H_i in a-InGaZnO4 (quench rate 270 K/ps) by DD-PBE0 (remark: a learned potential made the glass; not checked against measurements; only 14 of 32 sites gave a value; in r2SCAN it would probably ionise first at some sites; a larger cell would probably lower r2SCAN's barrier at some sites) => σ of the lowest single-hop energy barrier over sites, metal-bound H → hydroxyl, charge -1 0.46 eV